{"formula": "clean (100) facet of the cubic polymorph of TaN (distorted structure)", "case": "surface N atom (bonded to 5 Ta; 0.6 Å below the surface's top heavy atom; one of 12 alike)", "xc": "r2SCAN+rVV10", "remark": "the thin slab distorts; the surface is metastable, as it has a lower form", "shortest N–Ta bond [angstrom]": 2.21, "d_max(N–Ta) [angstrom]": 2.31}